Simulation summary

Os3NiSb3As5 (Pm), -1% biaxial strain in the (001) plane by rev-vdW-DF2 => computed energy band gap 0.00 eV
tetragonal CsGaF$_4$ (#119) by DFT-PBE => average volume per atom 21.8 Å³/atom
trigonal NbSiC$_2$ (#156), -1.6% (0001) biaxial strain by DFT-PBE => (0001) out-of-plane strain 1.037 %
trigonal ZnAl$_2$SnO$_6$ (#164), +2% (0001) biaxial strain by PBE+D3(BJ) => unit-cell parameter a 3.175 Å, length of lattice vector c 12.97 Å, theoretical density 4.900 g/cm3, average nearest-neighbor distance 1.911 Å, d$_{min}$(Zn–first shell) 2.137 Å, first-shell Zn bond distance (max.) 2.137 Å